- LiGa$_3$GeBiSb (space group P3m1): r2SCAN+D4 net moment 0.0 μB per atom
- LaVO$_4$ (space group Cmcm): r2SCAN meta-GGA net moment 0.0 μB per atom